r²SCAN+rVV10//rev-vdW-DF2 run on CH3CHCH2* on Si-terminated C54-TiSi2(111) (remark: the same calculation in rev-vdW-DF2 missed its lab check) finished: adsorption energy ΔE_ads (exothermic negative) = -0.85 eV, ΔE_form (ref. CH4(g) and H2(g)) = 2.32 eV
ωB97X-D3(BJ) run on reactant complex of the gas-phase protolysis Cu(acac)2 + HCOOH → Cu(HCOO)(acac) + Hacac, doublet; Hacac: acetylacetone (enol), acac: acetylacetonate finished: ΔS with respect to the free reactants at 298 K and 1 bar = -153.5 J/(mol K), Hirshfeld fragment charge (first reactant) = 0.04 e, net unpaired spin population on the atoms from the first reactant = 1.00
ωB97M-V//ωB97X-D3(BJ) run on gas-phase dissociation PH2(SiMe3)⁺ → PH(SiMe3) + H⁺ (remark: not checked against measurements) finished: 0 K dissociation energy = 8.66 eV
GGA-PBEsol run on orthorhombic antipolar Hf0.25Zr0.75O2 (space group No. 61, Pbca) containing germanium on 6.25% of its cation sites, stress-free, one quasi-random Zr23Hf7Ge2O64 cell (remark: not checked against measurements) finished: energy above the polar orthorhombic phase (Pca2_1) = 11.5 meV per formula unit
ωB97X-D3(BJ) run on gaseous InMe3(py), name: trimethyl(pyridine)indium finished: center-to-ligand In-C separation = 2.167 Å, distance between the indium and nitrogen atoms = 2.377 Å, θ_C-In-C = 119 °, smallest C–In–N bond angle = 96 °, ∠(C–In–N)_max = 97 °
ωB97M-V//PBE0-D3(BJ) run on gas-phase reaction Ta(NMe2)5 + H2O → Ta(NMe2)4(OH) + HNMe2 (remark: not checked against measurements; the reactants first form a complex; the barrier from the reactants' complex may be much higher) finished: one-step enthalpic barrier at 298 K, measured from the isolated reactants = -12.3 kJ mol⁻¹, Δ‡G (one step, 298 K, 1 bar, from separated reactants) = 37 kJ mol⁻¹, Δ‡G (one step, 500 K, 1 bar, from separated reactants) = 71 kJ mol⁻¹, Δ‡G (one step, 700 K, 1 bar, from separated reactants) = 104 kJ mol⁻¹
r²SCAN+rVV10 run on a 4-atom Ru cluster on graphene, unreacted with the surface (remark: this method missed its lab check) finished: energy of the heaped or upright form less the flat-lying form = -0.55 eV
HSE06-D3(BJ)//r²SCAN+rVV10 run on H-covered 4H-SiC(000-1), reaction SiCl2(g) + H* → SiHCl2* (insertion in a surface bond) at a surface C atom, 0.98 nm² cell (remark: not checked against measurements) finished: E_a (relative to the adsorbed state) = 1.79 eV, E_TS − E(separated reactants) = 1.26 eV, reverse reaction barrier = 3.51 eV, effective energy barrier (largest climb from any state to any later state on the path) = 1.79 eV
r²SCAN+rVV10 run on initially bare bixbyite-type In2O3(111) after O → 2 Cl exchange at 5.1 O sites per nm², 1.78 nm² cell (remark: a rebuilt layer, which a real surface needn't reach) finished: average Bader atomic charge before the modification, for lifted surface In bonded to 3 of the added Cl = 1.91 e, final mean Bader charge on lifted surface In with 3 bonds to added Cl = 1.69 e
GGA-PBEsol run on the Σ25 (430)[001] symmetric tilt grain boundary in diamond-cubic Ge (remark: not checked against measurements; may depend on the cell's size) finished: grain boundary energy = 0.458 J m-2
transition-state theory on CCSD(T)//PBE0-D3(BJ) run on gas-phase reaction ZrCl3(NHMe) → ZrHCl3 + HN=CH2 (remark: not checked against measurements; the saddle lies below the separated products) finished: log10(k∞/s⁻¹) at 200 °C = -8.1, log10(k∞/s⁻¹) at 300 °C = -4.0, log10(k∞/s⁻¹) at 400 °C = -1.4
RPBE//r²SCAN+rVV10 run on β-ZrF4(100) with one extra ZrF4 unit, reaction Zr(PMe3)* + PMe3(g) → Zr(PMe3)2* at the added Zr atom (originally bonded to 6 F), 1.54 nm² cell (remark: not checked against measurements; a state may be metastable) finished: ΔE_rxn for the ligand-uptake step = -0.39 eV
ωB97M-V//ωB97X-D3(BJ) run on gaseous IrO3, name: iridium trioxide finished: oxygen 2p content of the orbital containing the added electron in the relaxed negative ion = 59 %, iridium 5d content of the orbital containing the added electron in the relaxed negative ion = 40 %, root-mean-square radius of the excess electron's orbital at the optimized anion geometry = 1.4 Å
HSE06-D3(BJ)//r²SCAN+rVV10 run on amorphous AlOF, reaction Al* + 3 F* + 3 CH4(g) → Al vacancy + Al(CH3)3(g) + 3 HF(g) at a top Al atom (originally bonded to 4 F and 2 O), in a rebuilt form of the surface, 1.39 nm² cell (remark: r2SCAN+rVV10 missed its lab check on which materials etch; one site of one small amorphous model) finished: overall reaction energy per atom removed = 10.85 eV
scalar-relativistic Hartree-Fock run on an isolated pair of neutral Rh atoms, lowest electronic state found, spin-unrestricted (remark: unlike r2SCAN's) finished: number of spin-up minus spin-down electrons with the atoms 0.45 Å apart = 4, number of spin-up minus spin-down electrons with the atoms 0.5 Å apart = 8, number of spin-up minus spin-down electrons with the atoms 0.6 Å apart = 4, number of spin-up minus spin-down electrons with the atoms 0.7 Å apart = 4, number of spin-up minus spin-down electrons with the atoms 0.9 Å apart = 4, number of spin-up minus spin-down electrons with the atoms 1 Å apart = 4
RPBE//rev-vdW-DF2 run on acac overlayer on the mixed Al/Co termination of CoAl(110), 1.6 nm² cell, acac: acetylacetonate (remark: not checked against measurements) finished: average formation energy per adsorbate at a coverage of 1.3 nm⁻², relative to gas-phase CH4, H2O and H2 = 6.11 eV, average formation energy per adsorbate at a coverage of 4.4 nm⁻², relative to gas-phase CH4, H2O and H2 = 7.43 eV
ωB97M-V/C-PCM//B3LYP-D4 run on the aqueous cleavage of the Si-N bond of Si(NH2)3-NH2 (a cluster model of silicon nitride) by H3PO4 with H3O⁺, 3 further explicit waters, etchant at 1 mol/L, its parts already together, associative path (remark: this method missed its lab check; the change with temperature is unreliable; probably overstates the barrier, as another protonated group would leave first; ωB97M-V's Si-N barriers are far below those from measured etch rates) finished: log10 of the pseudo-first-order Eyring rate constant per bond in s⁻¹ at 80 °C and 1 mol/L preassociated etchant = -0.4, log10 of the pseudo-first-order Eyring rate constant per bond in s⁻¹ at 160 °C and 1 mol/L preassociated etchant = 1.9
transition-state theory on r²SCAN+rVV10 run on bare Ru(0001) slab, reaction [C3H9OSi]* + Hf(NMe2)4 → NMe2* + [C3H9OSi]Hf(NMe2)3* (Hf(NMe2)4 = tetrakis(dimethylamido)hafnium) at a full inhibitor layer of methoxytrimethylsilane (bound by SiMe3(OMe) → SiC4H11O* + ½ H2; 2.5 per nm²), less one molecule per cell,, 1.57 nm² cell, gas at 10 Pa (remark: not checked against measurements; from a constrained structure, not a true saddle; the product can fall back, so it assumes a further step that takes 1 s; with estimated vibrations) finished: log10 of net reaction events per site per second at 150 °C, disregarding competing reactions = -11.3, log10 of net reaction events per site per second at 250 °C, disregarding competing reactions = -11.8, log10 of net reaction events per site per second at 350 °C, disregarding competing reactions = -13.1
scalar-relativistic PBE0 run on an isolated pair of neutral Mn and I atoms, lowest electronic state found, head-on collision, by centre-of-mass energy (remark: not checked against measurements) finished: distance of closest approach at 1000 eV = 0.619 Å, distance of closest approach at 3000 eV = 0.4421 Å
r²SCAN+rVV10 run on HfO2 with the monoclinic P21/c structure, Al acceptors on 6.25% of the cation sublattice, O-site vacancies (1.56%) providing charge compensation, clamped to the polar phase's (111) plane at +1% biaxial strain, in its own lowest orientation, one quasi-random Hf30Al2O63 cell (remark: not checked against measurements; the monoclinic phase is strongly distorted) finished: mean static dielectric constant at fixed strain = 26.9, low-frequency clamped dielectric constant normal to the film, long axis at about 55° and twofold axis at about 55° to the normal, normal within its acute angle = 21.0, average high-frequency dielectric constant ε_∞ = 4.45, lowest principal static κ at fixed strain = 16.3, ε_2^S (static, ε_1^S ≤ ε_2^S ≤ ε_3^S, principal values) = 24.0, greatest principal value of the static relative permittivity tensor at zero strain change = 40.5
detailed balance with unit sticking on rev-vdW-DF2 run on SiH3N(C(CH3)(NCH(CH3)2))(CH(CH3)2)(ads) on CoSi(100) with Co/Si surface termination (remark: this method missed its lab check on binding energies; some starts fell apart, so it may be short-lived) finished: log10 k_des (s⁻¹) at 200 °C = -6.3, log10 k_des (s⁻¹) at 300 °C = -1.7, log10 k_des (s⁻¹) at 400 °C = 1.5
r²SCAN ΔSCF on r²SCAN+rVV10 geometries run on Co(0001) (clean surface), S atom (in CH3S; bonded to C, and to 3 Co of the surface) of reacted MeSH (split into CH3S (on Co) and H (on Co)), coverage 1.19 per nm² (remark: not checked against measurements; other products may be lower) finished: core-level S 2p3/2 binding-energy shift (relative to S bonded to H and C in gaseous MeSH, after adding the adsorbate-free surface's work function) = -2.13 eV, initial-state part of the S 2p3/2 shift (relative to S bonded to H and C in gaseous MeSH, after adding the adsorbate-free surface's work function) = 1.86 eV, final-state (screening) part of the S 2p3/2 shift (relative to S bonded to H and C in gaseous MeSH, after adding the adsorbate-free surface's work function) = -3.99 eV
ωB97M-V//PBE0-D3(BJ) run on the gas-phase reaction GaH2(hmds) → GaH + SiMe3(NHSiMe3), hmds: bis(trimethylsilyl)amido (remark: not checked against measurements) finished: single-step enthalpy barrier at 298 K = 244.0 kJ mol⁻¹, one-step activation free energy at 298 K and 1 bar = 243 kJ mol⁻¹, one-step activation free energy at 500 K and 1 bar = 243 kJ mol⁻¹, one-step activation free energy at 700 K and 1 bar = 245 kJ mol⁻¹
PBE0-D3(BJ)/SMD//B3LYP-D4 run on the aqueous cleavage of the Si-O bond of Si(OH)3-OSi(OH)F2 (a cluster model of SiO2) by OH⁻, 3 further explicit waters, etchant at 1 mol/L, associative path (remark: this method missed its lab check; the change with temperature is unreliable) finished: log10(k_Eyring/s⁻¹) per bond at 80 °C with 1 mol/L etchant = 2.6